Computed values

formula, space group, system, functional, result
Zr8N5, P-4m2, -, DFT (r2SCAN), magnetization M 0.00 μ_B/atom
Sc2Hf3BP3, P63/mcm, (11-22) surface, DFT (PBEsol), E_surf 1.82 J/m²